| crystal | case | functional | average Al-Al bond length to the surface before the kick [angstrom] | average O-Al bond length to the surface before the kick [angstrom] | initial Al-O bond length within the group [angstrom] | pre-recoil total Bader charge of the fragment [e] | Bader charge on the kicked Al atom before the kick [e] | mean Bader charge on the bonded Al neighbors before the kick [e] |
|---|---|---|---|---|---|---|---|---|
| initially bare Al(111), then modified (added O: 1.2 per nm²) | recoil ejection of AlO from the surface, kick along the outward normal to the group AlO as a whole with ligands that it shared with its neighbours, which has 9 Al-Al and 2 O-Al bonds to the surface and whose Al lies 0.76 Å below the highest atom, 0.83 nm² cell at 0 K | r2SCAN | 2.86 | 1.84 | 1.84 | -1.08 | 0.69 | 0.13 |